Relaxed structures from a DFT study of the gas-phase ligand exchange Co(CH2CHCH2)(CO)3 + SiCl4 → CoCl(CO)3 + SiCl3CH2CHCH2

They can include metastable forms and fragments. Learned potentials proposed many of the starting structures.

The products' complex (6 C, 4 Cl, 1 Co, 5 H, 3 O and 1 Si atoms, singlet), relaxed in ωB97X-D3(BJ):
20
pbc="F F F"
Co -0.625 -0.853 -1.418
C 0.255 -1.239 0.578
H 1.311 -1.422 0.365
H -0.32 -2.072 0.99
C -0.232 0.047 0.645
H -1.229 0.199 1.074
C 0.621 1.284 0.561
H 0.051 2.144 0.172
H 1.483 1.127 -0.106
C -2.261 -1.34 -0.892
O -3.298 -1.647 -0.542
C -1.211 0.671 -2.248
O -1.5 1.625 -2.789
C -0.269 -2.464 -2.214
O 0 -3.43 -2.744
Cl 1.395 -0.279 -2.236
Si 1.275 1.771 2.223
Cl -0.26 2.029 3.538
Cl 2.506 0.334 2.961
Cl 2.308 3.513 2.084

The products' complex (6 C, 4 Cl, 1 Co, 5 H, 3 O and 1 Si atoms, singlet), relaxed in ωB97X-V:
20
pbc="F F F"
Co -0.608 -0.837 -1.351
C 0.266 -1.253 0.522
H 1.328 -1.435 0.331
H -0.287 -2.07 0.997
C -0.223 0.049 0.577
H -1.199 0.203 1.056
C 0.643 1.285 0.541
H 0.093 2.155 0.14
H 1.529 1.134 -0.098
C -2.237 -1.326 -0.79
O -3.265 -1.634 -0.42
C -1.223 0.635 -2.275
O -1.522 1.563 -2.853
C -0.299 -2.424 -2.238
O -0.05 -3.376 -2.8
Cl 1.405 -0.272 -2.214
Si 1.244 1.762 2.231
Cl -0.335 2.038 3.496
Cl 2.436 0.309 3.016
Cl 2.303 3.495 2.131

An intermediate (6 C, 4 Cl, 1 Co, 5 H, 3 O and 1 Si atoms, singlet), relaxed in ωB97X-D3(BJ):
20
pbc="F F F"
Co -0.43 0.157 -0.899
C 2.587 -1.069 1.229
H 3.564 -0.706 1.561
H 2.54 -2.099 0.853
C 1.499 -0.293 1.29
H 1.588 0.727 1.673
C 0.139 -0.731 0.87
H 0.137 -1.817 0.692
H -0.595 -0.546 1.667
C 1.065 -0.721 -1.721
O 1.994 -1.184 -2.159
C -1.089 0.99 -2.442
O -1.442 1.504 -3.382
C -1.621 -1.169 -0.909
O -2.338 -2.045 -0.921
Cl -2.508 3.031 -0.512
Si -1.675 1.427 0.455
Cl -0.874 2.146 2.19
Cl 0.787 2.025 -0.668
Cl -3.327 0.371 1.133
